Calculated properties

free-standing monolayer h-BN hosting C at one B site beside one missing N atom by r2SCAN+rVV10 with spin–orbit coupling (remark: the conduction band edge is a weakly bound state; an unsure charge correction; such values missed their lab check) -> double acceptor level (−2/−1) below E<sub>c</sub> -0.42 eV
a-InGaZnO<sub>4</sub> (cooling rate 3 K/ps), Ga atom (with a share of the trapped electrons; neighbours O at 1.86, 1.89 and 2.14 Å; nearest metal Zn at 2.49 Å; 1.63 Å from the defect) at an O vacancy (charge 0; the missing O was bonded to 1 In, 1 Ga and 2 Zn; nearest metals Ga at 1.6 Å, Zn at 1.9 Å, Zn at 2.5 Å, In at 2.5 Å and Ga at 3.5 Å) by r2SCAN (remark: a learned potential made the glass) -> additional s electron count in the atom's sphere compared with its defect-free value 0.12
Hf,C-codoped wurtzite AlN with 8.33% of the cation sites occupied by Hf and 8.33% of the anion sites by C, σ = 0, single SQS configuration, Al<sub>44</sub>Hf<sub>4</sub>C<sub>4</sub>N<sub>44</sub> by PBEsol -> ε<sub>11</sub>^S (static, ⊥ c) 9.18, ε<sub>33</sub>^S (static) 14.23
amorphous oxide with a metal composition of In:Ga:Zn = 3:1:1, O atom (neighbours Zn at 1.95 Å (which has 4 O), In at 2.14 Å (5 O), In at 2.17 Å (5 O), In at 2.33 Å (6 O); 2.84 Å from the defect) at an O vacancy (charge +1; the missing O was bonded to 3 In and 1 Zn; nearest metals In at 2.1 Å, In at 2.3 Å, Zn at 2.6 Å, In at 2.7 Å and Zn at 2.9 Å) by r2SCAN (remark: a learned potential made the glass; it may ionize in a larger cell; this form is never the stable one in HSE06) -> s-like net spin within the atom's PAW radius 0.011 electrons, p component of the local spin magnetization in the PAW sphere 0.038 electrons
monoclinic β-Ga<sub>2</sub>O<sub>3</sub> (C2/m) with 2.5% of the Ga atoms replaced by Hf (9.5×10²⁰ cm⁻³), periodic array of neutral dopants, site beside 6 O, at the undoped r2SCAN lattice by r2SCAN (remark: not checked against measurements) -> average linear lattice expansion if the cell were free to relax 0.435 %, lattice strain along a if the cell were freed 0.500 %, lattice strain along b if the cell were freed 0.419 %, lattice strain normal to a and b if the cell were freed 0.387 %, ratio of linear lattice strain to dopant concentration, ε/N 4.58 Å³, calculated ΔE<sub>g</sub> from dopant-induced strain only -0.104 eV
pair of neutral V and Zr atoms in vacuum, head-on impact, CM-frame energies, lowest electronic state obtained by scalar-relativistic PBE0 (remark: not checked against measurements) -> internuclear separation at closest approach for E = 1000 eV 0.577 Å, internuclear separation at closest approach for E = 3000 eV 0.3975 Å
Si(100)-(2×1), with one F on each dimer atom, one impact of a neutral 15 eV Ar atom, incident along the normal, on a line that passes 1.31 Å from Si 2.5 Å below the top and 0.63 Å from Si 3.9 Å below the top, slab at 0 K, depths below the host's highest atom, negative above it by r2SCAN molecular dynamics (remark: one trajectory, not a mean) -> instantaneous projectile kinetic energy (t = 48.8 fs) 12.06 eV, instantaneous projectile kinetic energy (t = 57.7 fs) 9.11 eV, instantaneous projectile kinetic energy (t = 68.5 fs) 5.29 eV, instantaneous projectile kinetic energy (t = 82.6 fs) 3.36 eV, instantaneous projectile kinetic energy (t = 157.6 fs) 2.63 eV, instantaneous projectile kinetic energy (t = 211.6 fs) 3.08 eV
[VF<sub>4</sub>(H<sub>2</sub>O)<sub>2</sub>]⁻ in aqueous solution, octahedral structure, 2S + 1 = 3 by ωB97M-V/SMD//B3LYP-D4 with no outer waters -> intrinsic atomic orbital (IAO) charge of the V atom 1.54 e, mean q<sub>IAO</sub> per F ligand -0.69 e, mean IAO partial charge on the H₂O ligands 0.12 e, IAO charge on the most positive H 0.428 e, atomic spin population of vanadium 1.90
gaseous P(SH)3, name: tris(sulfanyl)phosphine by ωB97M-V without VV10//ωB97X-D3(BJ) (remark: not checked against measurements) -> mean static electronic polarisability 13.9 Å³
amorphous Si<sub>2</sub>N<sub>2</sub>O surface model with NH<sub>2</sub>, OH and NH groups at respective areal densities of 1.7, 3.4 and 3.4 nm⁻², GeH4 adsorbed, cell footprint 1.18 nm² by r2SCAN+rVV10 (remark: one patch of a glass that a learned potential made; the slab has a lower form) -> nearest-neighbor distance from the molecule's Ge to surface O 3.44 Å, q<sub>Bader</sub> of the adsorbed molecule 0.02 e
the gas-phase ion-pair formation e⁻ + GaF2(OH) → GaF2⁺ + OH⁻ + e⁻ by PBE0-D3(BJ)//ωB97X-D3(BJ) (remark: not checked against measurements) -> 0 K thermochemical threshold energy 11.79 eV
O_i defect in a W(001)–orthorhombic Hf<sub>0.5</sub>Zr<sub>0.5</sub>O<sub>2</sub>–W(001) heterostructure, 2.9 angstrom beneath interface no. 1 within the electrode, 7.5×10¹³ per square centimetre by LAK (remark: one site in one model) -> Bader effective charge of the O atom (negative = electrons gained) -1.36 e
4H-SiC in P6<sub>3</sub>mc, migration of the Co interstitial, path: the lowest for long-range travel within one plane, charge 0 by HSE06 (remark: not checked against measurements) -> migration barrier E<sub>m</sub> 1.82 eV, activation volume for migration (positive when the barrier increases with pressure) 5.1 Å³
gaseous MnH(CO)4, name: tetracarbonylhydridomanganese by binary-encounter-Bethe (BEB) theory on Hartree-Fock orbitals with an ωB97M-V threshold (remark: not checked against measurements; Hartree-Fock's electronic state may differ from DFT's) -> electron-impact TICS at 70 eV 13.6 Å², electron-impact TICS at 100 eV 14.1 Å², electron-impact TICS at 200 eV 12.4 Å², electron-impact TICS at 500 eV 7.93 Å², electron-impact TICS at 1000 eV 4.99 Å²
gas-phase silylation ScCp2Cl + SiH4 → Sc(SiH3)Cp2 + HCl by PW6B95-D3(BJ)//ωB97X-D3(BJ) (remark: not checked against measurements) -> enthalpy change of the reaction at 298 K 196.0 kJ/mol
SiHCH2CHCH2 adsorbed on Si-terminated MnP-type RhSi(011) (axes b < a < c) by r2SCAN+rVV10//rev-vdW-DF2 (remark: the same calculation in rev-vdW-DF2 missed its lab check) -> formation energy taking CH<sub>4</sub>(g), SiH<sub>4</sub>(g) and H<sub>2</sub>(g) as reference states 1.43 eV